Computed values

* O₆SeW, two-dimensional structure: WC electronic DOS in a window of about ±0.2 eV centered on the Fermi energy 0.252 states/eV per atom
* TaTi2Al6 (C222), at 5 GPa: LAK electronic DOS in a window of about ±0.2 eV centered on the Fermi energy 0.951 states/eV per atom
* Al₂NiRu (P4/mmm, No. 123), -1.6% (001) biaxial strain: LAK electronic DOS in a window of about ±0.2 eV centered on the Fermi energy 0.340 states/eV per atom, Fermi-surface average of v_F 5.413 10⁵ m/s, strain energy 7.604 meV atom⁻¹, average in-plane stress (σ_xx + σ_yy)/2 (tensile > 0) -5.848 GPa
* Co4HfNbSi4 (Cmmm): DFT (PBE) electronic DOS in a window of about ±0.2 eV centered on the Fermi energy 0.500 states/eV per atom
* S₂Se₂VW (P3m1, No. 156), +2% (0001) biaxial strain: vdW-DF-cx electronic DOS in a window of about ±0.2 eV centered on the Fermi energy 0.277 states/eV per atom, spin polarisation near the Fermi level -55.06 %, maximum atom-resolved spin moment 0.850 μB
* SeSnTe₃W (P3m1, No. 156): rev-vdW-DF2 electronic DOS in a window of about ±0.2 eV centered on the Fermi energy 0.379 states/eV per atom
* C₃Si₂ (R3m, No. 160): RPBE (remark: doubtful) electronic DOS in a window of about ±0.2 eV centered on the Fermi energy 0.196 states/eV per atom
* Ge₂SiTa (P-4m2, No. 115): r²SCAN+SOC electronic DOS in a window of about ±0.2 eV centered on the Fermi energy 0.723 states/eV per atom, Fermi-surface average of v_F 3.357 10⁵ m/s
* Au₄BiPb (F-43m, No. 216): DFT (PBE) electronic DOS in a window of about ±0.2 eV centered on the Fermi energy 0.360 states/eV per atom
* B2 AuZn (Pm-3m, No. 221): DFT (PBE) electronic DOS in a window of about ±0.2 eV centered on the Fermi energy 0.245 states/eV per atom, Fermi-surface average of v_F 14.52 10⁵ m/s
* SnTe₄Zr, two-dimensional structure: DFT (PBEsol) electronic DOS in a window of about ±0.2 eV centered on the Fermi energy 0.343 states/eV per atom
* GaAl3 (C2/m), -1.5% biaxial strain in the (001) plane: DFT (PBE) electronic DOS in a window of about ±0.2 eV centered on the Fermi energy 0.402 states/eV per atom, strain energy 1.535 meV atom⁻¹, average in-plane stress (σ_xx + σ_yy)/2 (tensile > 0) -0.860 GPa
* O₆RuSnSr₂ (I4/m, No. 87): DFT (PBE) electronic DOS in a window of about ±0.2 eV centered on the Fermi energy 0.491 states/eV per atom, spin polarisation near the Fermi level -99.93 %, maximum atom-resolved spin moment 1.068 μB
* FeMnTe₂ (P-3m1, No. 164), -1% uniaxial deformation along [0001]: DFT (PBE) (remark: doubtful) electronic DOS in a window of about ±0.2 eV centered on the Fermi energy 0.472 states/eV per atom, spin polarisation near the Fermi level 40.21 %
* AlNPSb (P3m1, No. 156): DFT-LDA (remark: doubtful) electronic DOS in a window of about ±0.2 eV centered on the Fermi energy 0.056 states/eV per atom
* 211 MAX phase AlCZr₂, -1% uniaxial deformation along [0001]: WC electronic DOS in a window of about ±0.2 eV centered on the Fermi energy 0.348 states/eV per atom
* GeSiTaTi (Pmmm, No. 47), +1% (001) biaxial strain: DFT (PBEsol) electronic DOS in a window of about ±0.2 eV centered on the Fermi energy 0.475 states/eV per atom, strain energy 1.774 meV atom⁻¹, average in-plane stress (σ_xx + σ_yy)/2 (tensile > 0) 1.893 GPa
* AuCdSn₂ (P-6m2, No. 187), ε = +2.4% along [11-20], all other strain components zero: DFT (PBE) electronic DOS in a window of about ±0.2 eV centered on the Fermi energy 0.472 states/eV per atom, strain energy 3.051 meV atom⁻¹, σ (uniaxial, tension positive) 1.559 GPa
* MoN₂Nb (P3m1, No. 156): r2SCAN meta-GGA electronic DOS in a window of about ±0.2 eV centered on the Fermi energy 0.562 states/eV per atom, Fermi-surface average of v_F 3.316 10⁵ m/s
* BaCuSnO4 (I4mm): DFT (PBEsol) (remark: doubtful) electronic DOS in a window of about ±0.2 eV centered on the Fermi energy 0.153 states/eV per atom
* CuO₂Sn (P4/nmm, No. 129), lattice fixed to that of CdSnO₂: SCAN electronic DOS in a window of about ±0.2 eV centered on the Fermi energy 0.500 states/eV per atom
* Co₂InSb (P2₁, No. 4), ε = +1.5% along [001], all other strain components zero: DFT-LDA (remark: doubtful: the average over energy may be far from the value at the Fermi level itself, and can even change the other way) electronic DOS in a window of about ±0.2 eV centered on the Fermi energy 0.648 states/eV per atom
* Pb4GeSn3 (P2): r2SCAN meta-GGA electronic DOS in a window of about ±0.2 eV centered on the Fermi energy 0.163 states/eV per atom
* Ni4AgCuSn2 (R-3m): DFT (PBEsol) electronic DOS in a window of about ±0.2 eV centered on the Fermi energy 0.564 states/eV per atom